Within r2SCAN, triclinic RhSi4P4 (P1) (remark: metallic, and in good metals electrons carry most of the heat) is found to have a K/μ of 2.35, a speed of sound (longitudinal) of 6.81 km s⁻¹, a shear wave velocity of 3.55 km s⁻¹, an average acoustic velocity of 3.97 km s⁻¹, a T_Debye of 460 K and a theoretical minimum κL of 1.2 W/(m·K).
Within r2SCAN+rVV10 shifted to the HSE06 gap, monoclinic germanium(IV) sulfate (C2/c) is found to have a refractive index at 589 nm nearly parallel to a* of 1.60, an index of refraction at 589 nm for light polarized 6° from the c-axis of 1.66 and a refractive index along the b axis at 589 nm of 1.67.
monoclinic Pu(OH)2Br (P2_1/m) was studied in r2SCAN, where its energy above the ground-state hull equals 0.0 meV atom⁻¹, its E_coh per atom equals 4.52 eV per atom, its ρ equals 7.35 g/cc and its formation enthalpy with spin-orbit coupling equals -2.012 eV per atom.
C6H4ClCu2N5 (Cc) was studied in r2SCAN+rVV10, where its valence-band hole effective mass at an angle of 2° to c equals 7.8 m_e and its m*h,b equals 18 m_e.